Calculated properties

Calculations on [CrBr(H₂O)₅]²⁺(aq) (S = 3/2 state in an octahedral environment) with B3LYP-D4/C-PCM with 12 explicit outer waters yield a mean Cr–Br bond distance of 2.523 Å, an average chromium–water bond length of 2.007 Å, a number of solute–outer water hydrogen bonds with the solute as donor of 10 and a number of hydrogen bonds accepted from outer-sphere water molecules of 2.
Calculations on Al–acac bond scission in Al(acac)(CH₃)* yielding Al(CH₃)* + acac* on Al-terminated NiAl(100) (acac: acetylacetonate) with harmonic transition-state theory on rev-vdW-DF2 (remark: this method missed its lab check on barriers) yield a log10 of the forward rate constant in s⁻¹ at 200 °C of 3.3, a log10 of the forward rate constant in s⁻¹ at 300 °C of 5.2, a log10 of the forward rate constant in s⁻¹ at 400 °C of 6.5 and a log10(k_rev/s⁻¹) at 300 °C, per site at unit coverages of 5.1.
Calculations on the aqueous equilibrium [Pt(C2H8N2)(H2O)2]²⁺ ⇌ [Pt(C2H8N2)(OH)(H2O)]⁺ + H⁺ (ligand, in any protonation state: ethylenediamine) with PBE0-D3(BJ)/SMD//B3LYP-D4 with no outer waters and a literature proton hydration energy (remark: the same calculation in ωB97M-V/SMD missed its lab check; the method's mean absolute error on like measurements is 4.1 log units) yield an acid dissociation constant (pKa) at 25 °C of 3.9.
With r²SCAN, we obtain for C on Si's site near Si on Ti's site in pentatitanium trisilicide (space group P6₃/mcm) (on one Ti 4d site) (remark: not checked against measurements; probably only metastable against splitting into two defects) a formation energy relative to that of interstitial C next to a vacancy of Ti, vacancy on the 4d Ti site of -0.67 eV.
With harmonic transition-state theory on rev-vdW-DF2, we obtain for the elementary step SiF₃* → SiF₂* + F* at the Co/Si-terminated (110) surface of CoSi₂ (remark: this method missed its lab check on barriers) a log10 of the forward rate constant in s⁻¹ at 200 °C of 7.5, a log10 of the forward rate constant in s⁻¹ at 300 °C of 8.4, a log10 of the forward rate constant in s⁻¹ at 400 °C of 9.1 and a log10(k_rev/s⁻¹) at 300 °C, per site at unit coverages of 11.7.
Calculations on the etch step *Zr + *OH + HF(g) + H2O(g) → *Zr-F + H2O(g) + H2O(g) (HF turning OH into H2O, with H2O as the proton's relay) on hydroxyl-covered monoclinic ZrO₂(001) bearing 7.5 μ-OH per nm² (simulation box with 1.07 nm² in-plane area) with r2SCAN+rVV10 (remark: not checked against measurements) yield a simultaneous adsorption energy of both reactant molecules (below zero when bound) of -1.71 eV, a relative energy of the separated products (separated reactants = 0) of 0.11 eV, a ΔE on going from isolated reactants to isolated products at the preferred site among those tested of -0.49 eV and a final-state energy relative to the separated reactants (products still adsorbed) of -1.38 eV.
With ωB97M-V/SMD//B3LYP-D4, we obtain for transition state 2 for aqueous-phase rupture of the Si–O bond by F⁻ in a Si(OH)₂F-OSi(OH)₃ cluster representing SiO₂ (1 further explicit water, etchant at 1 mol/L, associative path; at this point: Si-O breaks) a WBI(Si–O_leaving) of 0.14, an IAO charge on the central Si atom of 2.02 e and a charge of the departing O atom in the intrinsic atomic orbital basis of -1.08 e.
With r2SCAN+rVV10, we obtain for the reaction C=C + NH3 → C(NH2)-CH of one molecule with one C=C bond in a-C:H (36 at.% H, C₉₆H₅₄) (at one 1.35 Å bond picked as typical, with the attacked C bonded to 3 C, and the double bond's other C to 1 H and 2 C at angles of 120° and 124° to the bond) (remark: not checked against measurements; the glass is a bond-switching model) an E(pre-reaction complex) − E(empty glass) − E(free molecule) of -0.47 eV.